DFT results

Compound & Symmetry & expt. & Functional & Result \\
\hline
CaCuO$_{2}$ (calcium copper oxide) & No. 11 & - & r²SCAN shifted to the HSE06 gap & refractive index for 589 nm light polarised at an angle of 34° to the a-axis 1.87; RI at 589 nm (48° from the c axis) 2.12; refractive index n along [010] at λ = 589 nm 3.23 \\
NaSn$_{3}$SbTe$_{5}$ & No. 160 & - & r²SCAN+rVV10 shifted to the HSE06 gap & refractive index at 589 nm (E ⊥ c) 5.09; real part of the refractive index for E ∥ c at 589 nm 6.09 \\
Li$_{3}$Tm$_{3}$ZrS$_{8}$ (lithium thulium zirconium sulfide) & No. 166 & - & r²SCAN shifted to the HSE06 gap & refractive index at 589 nm (E ⊥ c) 2.62; real part of the refractive index for E ∥ c at 589 nm 2.42 \\
Ag$_{2}$GaAlSe$_{4}$ (silver gallium aluminum selenide) & No. 82 & - & r²SCAN+rVV10 shifted to the HSE06 gap & refractive index at 589 nm (E ⊥ c) 2.86; real part of the refractive index for E ∥ c at 589 nm 2.79 \\
MnNb$_{2}$O$_{6}$ (manganese niobium oxide) & No. 60 & - & r²SCAN+U shifted to the HSE06 gap & n$_{a}$(589 nm) 2.40; refractive index n along [010] at λ = 589 nm 2.27; real part of the refractive index for E ∥ c at 589 nm 2.37 \\
CaGa$_{2}$As$_{2}$ (calcium gallium arsenide) & No. 166 & - & r²SCAN shifted to the HSE06 gap & refractive index at 589 nm (E ⊥ c) 4.00; real part of the refractive index for E ∥ c at 589 nm 4.09 \\
NdPmO$_{2}$Se & No. 156 & - & r²SCAN shifted to the HSE06 gap & refractive index at 589 nm (E ⊥ c) 2.32; real part of the refractive index for E ∥ c at 589 nm 2.36 \\
C7H8AgN5O3 & P-1 & - & r²SCAN+rVV10 shifted to the HSE06 gap & refractive index for 589 nm light polarised at an angle of 46° to the a-axis 1.65; refractive index for 589 nm light polarised at an angle of 24° to the b-axis 1.88; RI at 589 nm (38° from the c axis) 2.02 \\
Eu(OH)3 & P63/m & refractive index = 1.735 (at 589 nm, only one index listed), refractive index = 1.735 (at 589 nm) & r²SCAN shifted to the HSE06 gap & refractive index at 589 nm (E ⊥ c) 1.78; real part of the refractive index for E ∥ c at 589 nm 1.89 \\
C16H13F6N5O & P1 & - & r²SCAN+rVV10 shifted to the HSE06 gap & refractive index for 589 nm light polarised at an angle of 26° to the a-axis 1.60; refractive index for 589 nm light polarised at an angle of 22° to the b-axis 1.68; RI at 589 nm (38° from the c axis) 1.78 \\
Sr$_{2}$CaSnTe$_{4}$ (strontium calcium tin telluride) & No. 10 & - & r²SCAN+rVV10 shifted to the HSE06 gap & refractive index for 589 nm light polarised at an angle of 5° to the a-axis 3.11; index of refraction at 589 nm almost perpendicular to the ab-plane 3.19; refractive index n along [010] at λ = 589 nm 3.26 \\
Na$_{2}$TmYTe$_{4}$ (sodium thulium yttrium telluride) & No. 10 & - & r²SCAN+rVV10 shifted to the HSE06 gap & refractive index n for 589 nm light polarised normal to (001) 2.71; refractive index n along [010] at λ = 589 nm 3.01; n$_{a}$(589 nm) 3.01 \\